Formula; Symmetry; Method; Remark; Energy of mixing from SnGeO4 and SnSiO4 in the I41md structure [meV/atom]
Sn4SiGe3O16; Pmm2; DFT-LDA; doubtful: it includes the strain energy of another functional's geometry; 4.827